monoclinic ScAs₃S₆ in P2₁/m, (101̄) face, outermost layer As, subsurface S and S, from the bulk band edges by r²SCAN+rVV10 → electron affinity 4.39 eV